When Ge at the N position in Ta4N5 [#87] (energetically preferred site among the inequivalent ones) is calculated with RPBE on r²SCAN geometries (remark: not checked against measurements), the solution energy of Ge relative to bulk Ge and N2 is 4.90 eV.

We ran PBEsol on rescaled r²SCAN geometries on P trapped at a vacancy of Ni in Ni3Al [Pm-3m] (P next to 8 Ni and 4 Al, including the vacancy's formation, P taken from PH3 with release of H2, removed Ni referred to the pure element) (remark: not checked against measurements; run without spin, though r2SCAN would give the crystal moments) and found that its solution energy without ZPE correction is -1.33 eV and its energy of solution corrected for zero-point vibrations using r2SCAN frequencies is -1.51 eV.

When K at the Nb position in diniobium nitride [#162] is calculated with optB86b-vdW on r²SCAN geometries (remark: not checked against measurements), the heat of solution of potassium (references: bulk K and bulk Nb) is 5.10 eV.

We ran RPBE on rescaled r²SCAN geometries on the bound Br–vacancy pair, with the vacancy on the Os site, in AlOs [#221] (Br with 8 Al and 6 Os neighbors, including Os vacancy formation, chemical potentials from gaseous Br2 for Br and the pure element for Os) (remark: not checked against measurements) and found that its solution energy without ZPE correction is 3.78 eV and its energy of solution corrected for zero-point vibrations using r2SCAN frequencies is 3.79 eV.

When the bound N–vacancy pair, with the vacancy on the Mo site, in trimolybdenum silicide [#223] (N with 1 Si and 3 Mo neighbors, incl. vacancy formation, μ_N from NH3 with H2 released, μ_Mo from pure Mo) is calculated with RPBE on rescaled r²SCAN geometries (remark: not checked against measurements), the solution energy without ZPE correction is 3.85 eV and the energy of solution corrected for zero-point vibrations using r2SCAN frequencies is 3.43 eV.

When the bound F–vacancy pair, with the vacancy on the W site, in tungsten disilicide [#139] (W vacancy creation plus F insertion beside 1 Si, chemical potentials set by F2 gas and pure tungsten) is calculated with r²SCAN+rVV10 on rescaled r²SCAN geometries (remark: not checked against measurements; vacancy energies converge slowly with the cell's size in this crystal), the solution energy without ZPE correction is 1.47 eV and the energy of solution corrected for zero-point vibrations using r2SCAN frequencies is 1.51 eV.

When the bound C–vacancy pair, with the vacancy on the Si site, in titanium disilicide [#63] (C in V_Si at the lowest-energy Si site, CN = 2 Si + 2 Ti, vacancy formation cost included, relative to diamond C and elemental Si) is calculated with r2SCAN (remark: not checked against measurements), the solution energy without ZPE correction is 1.99 eV.

We ran PBEsol on r²SCAN geometries on an extra B atom in amorphous Ti42C17N41 (relaxed from the largest voids, mean over sites) (remark: not checked against measurements; a learned potential made the glass) and found that its incorporation energy with respect to bulk B is -0.33 eV.